Computed values

RbC (010) surface [Pnma], 9.4 Å thick layer; HISS+SOC; theoretical direct band gap 3.589 eV
Sn₃NiRh₂La₃ [P6̄2m]; r2SCAN; mean atomic volume 22.6 Å³/atom
HgK₂Rb₂P₂ [R3̄m], substitutional In impurity at the Hg site (InHg), 1 of 4 replaced; r2SCAN; a-axis lattice constant 5.765 Å; c-axis length 28.04 Å; average of the 2 shortest interatomic distances from the doping site 2.384 Å; relative change in volume per atom 0.982 %
CrCoPt2 [I4/mmm]; PBEsol+DMFT (remark: not the ground state); theoretical VBM–CBM gap 0.00 eV
Ga₅IrHf [P4/mmm]; HSE06 (remark: doubtful: it includes the strain energy of another functional's geometry); ΔHf -0.50 eV atom⁻¹
TaMg₂N₃ (010) surface [C2/m], 4.6 Å thick layer; HSE06; EA 4.54 eV
AlAg₂BSe₄ (100) surface [I4̄], 8.6 Å thick layer; PBEsol; mean NN distance 2.248 Å; distance between the top and bottom atomic planes of the slab 8.117 Å; shortest interatomic distance 2.004 Å
AlAuS₂ [P2/c]; HSE06; ΔHf -0.79 eV atom⁻¹
BaTiH4 [R-3m], neutral H vacancy (9-fold site), 42-atom cell; HSE06 (remark: doubtful: the cells may differ in a second way, such as a distortion that only some of them made, so their differences needn't come from the stated change); density of states within about 0.4 eV of the Fermi energy 0.220 states/eV per atom
Al₃InP₃As [Pm]; PET-OMat-S (machine-learned potential); isotropic shear modulus μ (Hill approximation) 40.21 GPa; aggregate Young's modulus Y (VRH) 101.7 GPa; Poisson's ratio (Hill) 0.264; theoretical Vickers hardness (Hv, empirical model) 6.072 GPa; polycrystalline longitudinal sound velocity 6.154 km s⁻¹; shear sound speed (polycrystalline) 3.484 km s⁻¹
V₄CaO₈ [P1], neutral O vacancy (Vac_O) (site 7 of 8), supercell size: 26 atoms, reference: pure elements; PBEsol (remark: doubtful: it relaxed to a cell whose proportions differ from the given one's by over 8%); formation energy E_f 3.25 eV
antimony oxysulfide (Sb₂OS₂) [Cmc2₁], (100) slab, 5.8 Å thick layer; rVV10 (remark: doubtful: it includes the strain energy of another functional's geometry); surface energy σ 0.60 J/m²
V₂Ta₅C₇ [R3̄m]; PBEsol; ΔHf -0.61 eV atom⁻¹
MgTi4Rh5 [P4/mmm]; HSE06; theoretical VBM–CBM gap 0.00 eV
Al₃Nb₂Hf₄C₃ [C2/c], neutral C self-interstitial (Cᵢ), supercell of 24 atoms; r2SCAN; density of states within about 0.4 eV of the Fermi energy 0.346 states/eV per atom
La₇Sr (100) surface [Immm], 9.2 Å thick layer; PET-OMAD-S (machine-learned potential); surface energy σ 0.59 J/m²
HfTaNi6 [P-6m2], Al substituting for Ni (site 1 of 2), 1 in 18; HSE06; substitutional energy 0.20 eV
NbTaI₆Br₂ [C2]; r²SCAN+D3(BJ); theoretical VBM–CBM gap 0.47 eV
ZnCoTi₂ (110) surface [P4/mmm], 8.5 Å thick layer; r2SCAN; density of states within about 0.2 eV of the Fermi energy 0.741 states/eV per atom; spin polarization around the Fermi energy 26.06 %; maximum site-projected spin moment 1.552 Bohr magnetons
SrCaNi4Sn2 [P-6m2], Ga substituting for Sn, 1 in 8; HSE06; substitutional energy 0.18 eV
ZnCo₄Sc [F4̄3m]; LDA; density of states within about 0.4 eV of the Fermi energy 1.302 states/eV per atom; spin polarization around the Fermi energy -50.80 %; maximum site-projected spin moment 1.077 Bohr magnetons
PdNb₈ [Fmmm]; PET-OMAD-S (machine-learned potential); lowest zone-center optical phonon frequency (negative if imaginary) 100.3 1/cm
K2BaMo2O8 [R-3m], Nb substituting for Mo, 1 in 4; r2SCAN; a-axis lattice constant 6.016 Å; c-axis length 21.48 Å; average of the 4 shortest interatomic distances from the doping site 1.848 Å; relative change in volume per atom 0.803 %
Ni₂RuW [I4̄m2]; PBEsol; density of states within about 0.4 eV of the Fermi energy 0.988 states/eV per atom
Pt₂RuNb [P4/mmm], substitutional Mo impurity at the Ru site (MoRu), 1 of 8 replaced; r2SCAN; density of states within about 0.4 eV of the Fermi energy 0.595 states/eV per atom
AgNCO [R3̄], substitutional Ga impurity at the Ag site (GaAg), 1 of 6 replaced; PBEsol; theoretical largest eigenvalue gap in the neighborhood of the Fermi level 2.433 eV; theoretical energy of the lowest unoccupied state relative to the highest occupied state 2.433 eV
Al₃GaHf₂ [R3̄m], substitutional Zr impurity at the Hf site (ZrHf), 1 of 8 replaced; WC; density of states within about 0.4 eV of the Fermi energy 0.365 states/eV per atom
Ca5PdGa2 [Fmmm]; r2SCAN; density of states within about 0.4 eV of the Fermi energy 0.709 states/eV per atom
CdCa₂Sb₂ [Pnma]; r²SCAN+rVV10 (remark: doubtful: it includes the strain energy of another functional's geometry); ΔHf -0.95 eV atom⁻¹
Ni₂Ca₂Ge, slab cut parallel to the (100) plane, ca. 9 Å thick, in the ordered crystal's own setting, outermost Ca sites occupied by Ba; HSE06; theoretical VBM–CBM gap 0.00 eV
Nb2CoSi2 [C2/m], (100) surface, 8.4 Å film; PBEsol; surface energy σ 2.80 J/m²
SrBiO2Cl [P21/m], (010) surface, 4.2 Å film; LDA; EA 3.08 eV